Computed values

180° polarization domain wall on (213̄0) in wurtzite-structure CuBr, IDB* model, kink interval 2½ cells, step mechanism: kink motion; r2SCAN+rVV10 (remark: not checked against measurements; the cell's two walls may interact); domain wall energy -15.6 mJ/m²; areal energy barrier for rigid domain-wall motion by one step 41.6 mJ/m²; E_c for barrierless motion of the whole domain wall (0 K) 17 MV/cm
Si₃N₄/Al₀.₂₅Ga₀.₇₅N structure with polar interfaces, N atom (bonded to 1 H at 1.02 Å and 2 Si at 1.69 to 1.80 Å; 5.2 Å into the amorphous Si3N4 from the interface at the metal face (0001) of Al0.25Ga0.75N) in a stack; HSE06 ΔSCF (remark: atoms' shifts narrowly missed their lab check; one small model of the interface; includes this model's interface dipole); N 1s BE shift (reference: mean peak position inside the Al₀.₂₅Ga₀.₇₅N) 0.25 eV
amorphous indium zinc oxide with an atomic In:Zn ratio of 1:2, O atom (bonded to 2 In and 2 Zn; 3.23 Å from the defect) at an O vacancy (charge 0; the missing O was bonded to 4 In; nearest metals In at 1.7 Å, In at 1.8 Å, In at 2.5 Å, Zn at 2.9 Å and In at 2.9 Å); r2SCAN (remark: not checked against measurements; a learned potential made the glass; includes a lasting rearrangement of the glass; with the core hole its sign may differ); initial-state O 1s binding energy relative to the average for oxygen in the defect-free film 0.40 eV; O 1s binding energy shift in the initial-state approximation, relative to the same atom without the defect 0.17 eV
amorphous In-Ga-Zn oxide (In:Ga:Zn = 1:4:1), O atom (bonded to 1 In and 3 Ga; 3.99 Å from the defect) at an O vacancy holding one H (charge +1; as H on metal; the missing O was bonded to 3 Ga; nearest metals Ga at 1.8 Å, Ga at 2.0 Å, Ga at 2.1 Å, Ga at 2.8 Å and Ga at 3.4 Å); r2SCAN (remark: not checked against measurements; a learned potential made the glass; without the cell's charged background, about 0.2 eV higher per unit of positive charge; with the core hole its sign may differ); initial-state O 1s binding energy relative to the average for oxygen in the defect-free film 0.33 eV; O 1s binding energy shift in the initial-state approximation, relative to the same atom without the defect 0.22 eV
interstitial H in a non-crystalline In-Ga-Zn mixed oxide (In:Ga:Zn = 4:1:1 by moles of metal); HISS (remark: a learned potential made the glass; not checked against measurements; some of its traps are shallow in r2SCAN, and may ionise in a larger cell); σ of ε(+1/-1) over sites 0.18 eV; site-to-site variation (standard deviation) of the +1/-1 level, after any energetically favorable hop at each charge 0.18 eV
GaN, Rh substituting for Ga (Rh(Ga)), total magnetic moment 1 μB for q = +1 and 2 μB for q = 0; HISS (remark: such values missed their lab check); emission bandwidth at 0 K for electron capture by a center of charge +1 0.50 eV; emission FWHM at 0 K for hole capture in charge state 0 0.43 eV
the reaction Ti(CH3)(NH)Cl3* → Ti(CH3)Cl3* + NH* on N/Ti-terminated TiN(100); rev-vdW-DF2 (remark: this method missed its lab check; the barrier may be too low, as DFT didn't follow the whole path); forward activation barrier from the adsorbed reactant 1.95 eV
orthorhombic Hf₃Ni₂Si₃ (Cmcm, no. 63), r2SCAN-optimized geometry with lattice parameters a < b < c; r2SCAN + Boltzmann transport with a constant relaxation time (remark: this method missed its lab check on Hall coefficients for a constant mean free path); 295 K ordinary Hall coeff. (low field, B along a, − for electrons, + for holes) -1.76 ×10⁻¹⁰ m³/C; 295 K ordinary Hall coeff. (low field, B along b, − for electrons, + for holes) 2.34 ×10⁻¹⁰ m³/C; ordinary Hall resistivity per unit field ρ_H/B at 295 K for weak B along c (negative for electron-like conduction) 7.03 ×10⁻¹⁰ m³/C; directional mean of the ordinary Hall coefficient for ω_cτ ≪ 1 at 295 K (R_H < 0 for electrons) 2.54 ×10⁻¹⁰ m³/C
tetragonal (P42/nmc) ZrO2 with Ge on 6.25% of the cation sites, clamped to the polar phase's (001) plane at 0% biaxial strain, in its own lowest orientation, one quasi-random Zr30Ge2O64 cell; LDA (remark: not checked against measurements); average high-frequency dielectric constant ε_∞ 5.46
the aqueous equilibrium [Co(H2PO4)(H2O)5]⁺ ⇌ [Co(HPO4)(H2O)5] + H⁺, ligand, in any protonation state: phosphate; PBE0-D3(BJ)/SMD//B3LYP-D4 with no outer waters and a literature proton hydration energy (remark: the same calculation in ωB97M-V/SMD missed its lab check; the method's mean absolute error on like measurements is 4.1 log units; a structure keeps a stray imaginary mode); acid dissociation constant (pKa) at 25 °C 5.4
N on O's site in amorphous InGaZnO4 of low density (5.24 g/cm³), at an O site originally bonded to Ga at 1.82 Å, Zn at 1.90 Å, In at 2.11 Å, Fermi level at the conduction band minimum, against ½N2 and ½O2; HSE06 (remark: a learned potential made the glass; not checked against measurements, and a related check on crystals missed; a single hole may be bound too weakly; one site in one model); defect formation energy, q = 0 4.65 eV
slab model of the orthorhombic Pca21 Hf₀.₅Zr₀.₅O₂ (100) surface (free-standing, 6 cation layers), polar axis c, Hf and Zr in alternate planes, with 1 × (3 O replaced by 2 N) on each face per 26 Å² cell; r2SCAN+rVV10 (remark: not checked against measurements); surface energy σ (mean of both faces, relative to the crystal and free NH3 and H2O at 0 K) 5.52 J/m²; excess energy over the bulk monoclinic (P21/c) polymorph and free NH₃ and H₂O molecules at 0 K 1504.0 meV per cation; ΔE_bulk of the parent phase relative to the m-phase (P21/c) 38.7 meV per cation; ΔE_rxn for the bare film reacting with NH₃ to release H₂O, per 3 O exchanged for 2 N (negative = exothermic) 5.809 eV; E_vac(P+ face) − E_vac(P− face) -0.26 eV; ΔIP vs. bare film (bulk VBM reference, mean of both surfaces) 0.16 eV
bare RuAl(110), C atom (bonded to 3 H and Al) of intact adsorbed AlMe3, coverage 1.00 per nm²; r2SCAN+rVV10; smallest bond length d(C–H) 1.09 Å; maximum C–H bond length 1.10 Å; bonded C–Al distance 1.96 Å; height above the topmost non-hydrogen atom of the adsorbate-free surface 3.4 Å
an O vacancy with added H near the interface of amorphous Al2O3 on amorphous InGaZnO4, 0.7 Å into the amorphous InGaZnO4 from interface 2; r2SCAN (remark: one site in one model; one charge is only metastable; the glass itself may hold the carrier; the passivant doesn't stay bonded at the defect; an unsure charge correction; the same calculation in HSE06 missed its lab check); ε(+3/+1) − E_VBM, a-InGaZnO₄ 1.82 eV
amorphous Ta₂O₅ with 4.7 OH/nm², H2O adsorbed on a full inhibitor layer of acetylacetone (enol) (bound by Hacac + OH* → C5H7O2* + H2O; 3.1 per nm²), 1.27 nm² of surface per supercell; transition-state theory on ωB97M-V//r2SCAN+rVV10 (remark: r2SCAN+rVV10 missed its lab check on layers' densities and losses; one patch of a glass that a learned potential made; the slab has a lower form); Arrhenius activation energy of molecular desorption at 250 °C 0.41 eV; common logarithm of k_des in s⁻¹ for the molecularly adsorbed species leaving intact at 150 °C 10.4; common logarithm of k_des in s⁻¹ for the molecularly adsorbed species leaving intact at 250 °C 11.4; common logarithm of k_des in s⁻¹ for the molecularly adsorbed species leaving intact at 350 °C 12.0; common logarithm of k_des in s⁻¹ for the molecularly adsorbed species leaving intact at 450 °C 12.5
MgCu2-type BaPt₂, DFT-r2SCAN optimised crystal structure; r2SCAN with spin–orbit coupling + Boltzmann transport with a constant relaxation time (remark: the same calculation in r2SCAN missed its lab check on Hall coefficients for a constant mean free path; the mean Hall coefficient's sign depends on the scattering that is assumed); low-field ordinary Hall constant at 295 K (positive if hole-like) 2.53 ×10⁻¹⁰ m³/C